| compound | system | theory | remark | energy relative to the wurtzite phase [meV per formula unit] |
|---|---|---|---|---|
| zinc blende Zn0.67Mg0.33O with Ce on 2.08% of the cation sites and compensating vacancies on 2.08% of the cation sites | stress-free, one quasi-random Zn30Mg16CeO48 cell | HSE06 on r²SCAN+rVV10 geometries | not checked against measurements | 35.2 |
| GaN with dual cation substitution by Mg (25%) and Ge (25%) in the layered-hexagonal (h-BN-type) phase, layers held planar | σ = 0, single SQS configuration, Ga<sub>24</sub>Mg<sub>12</sub>Ge<sub>12</sub>N<sub>48</sub> | r²SCAN+rVV10 | not checked against measurements | 377.1 |
| zinc blende AlN with Be on 25% of the cation sites and Sn on 25% of the cation sites | stress-free, one quasi-random Al24Be12Sn12N48 cell | HSE06 on r²SCAN+rVV10 geometries | not checked against measurements | 33.3 |
| ZnO with dual cation substitution by Li (8.33%) and Al (8.33%) in the layered-hexagonal (h-BN-type) phase, layers held planar | σ = 0, single SQS configuration, Zn<sub>40</sub>Li<sub>4</sub>Al<sub>4</sub>O<sub>48</sub> | LDA | not checked against measurements | 74.2 |
| AlN with dual cation substitution by Be (8.33%) and Sn (8.33%) in the layered-hexagonal (h-BN-type) phase, layers held planar | σ = 0, single SQS configuration, Al<sub>40</sub>Be<sub>4</sub>Sn<sub>4</sub>N<sub>48</sub> | HSE06 on r²SCAN+rVV10 geometries | not checked against measurements | 252.1 |
| arsenic-substituted GaN in the layered hexagonal structure held planar, with 2.08% of anion sites occupied by As | supercell of Ga<sub>48</sub>N<sub>47</sub>As, σ<sub>ij</sub> = 0 for all components | r²SCAN+rVV10 | not checked against measurements | 492.3 |
| zinc blende GaN co-doped with 8.33% Ca and 8.33% Sn on the cation sites | σ = 0, single SQS configuration, Ga<sub>40</sub>Ca<sub>4</sub>Sn<sub>4</sub>N<sub>48</sub> | r²SCAN+rVV10 | not checked against measurements | 15.4 |
| rock-salt AlN co-doped with 4.17 at.% In and 4.17 at.% Y (cation basis) | σ = 0, single SQS configuration, Al<sub>44</sub>In<sub>2</sub>Y<sub>2</sub>N<sub>48</sub> | r2SCAN | the same calculation in r2SCAN+rVV10 missed its lab check | 408.5 |
| co-substituted layered hexagonal Al<sub>0.75</sub>Sc<sub>0.25</sub>N (no buckling allowed) with Be at a cation fraction of 2.08% and O at an anion fraction of 2.08% | σ = 0, single SQS configuration, Al<sub>35</sub>Sc<sub>12</sub>BeN<sub>47</sub>O | r2SCAN | not checked against measurements | 127.6 |
| layered hexagonal (held flat) AlN with Ga on 12.5% of the cation sites and Gd on 12.5% of the cation sites | stress-free, one quasi-random Al36Ga6Gd6N48 cell | r²SCAN+rVV10 | not checked against measurements | 266.3 |
| rock-salt AlN co-doped with 6.25 at.% Mg and 2.08 at.% W (cation basis) | σ = 0, single SQS configuration, Al<sub>44</sub>Mg<sub>3</sub>WN<sub>48</sub> | r²SCAN+rVV10 | this method missed its lab check | 243.1 |
| zinc blende Zn0.67Mg0.33O with La on 12.5% of the cation sites and compensating vacancies on 6.25% of the cation sites | stress-free, one quasi-random Zn23Mg16La6O48 cell | HSE06 on r²SCAN+rVV10 geometries | not checked against measurements | 21.9 |
| AlN with dual cation substitution by Ga (8.33%) and Gd (8.33%) in the layered-hexagonal (h-BN-type) phase, layers held planar | σ = 0, single SQS configuration, Al<sub>40</sub>Ga<sub>4</sub>Gd<sub>4</sub>N<sub>48</sub> | HSE06 on r²SCAN+rVV10 geometries | not checked against measurements | 261.2 |
| zinc blende AlN with Li on 12.5% of the cation sites and P on 12.5% of the cation sites | stress-free, one quasi-random Al36Li6P6N48 cell | HSE06 on r²SCAN+rVV10 geometries | not checked against measurements | -87.3 |
| Al<sub>0.75</sub>Sc<sub>0.25</sub>N with dual cation substitution by Mg (2.08%) and Hf (2.08%) in the layered-hexagonal (h-BN-type) phase, layers held planar | σ = 0, single SQS configuration, Al<sub>34</sub>Sc<sub>12</sub>HfMgN<sub>48</sub> | LDA | not checked against measurements | 57.0 |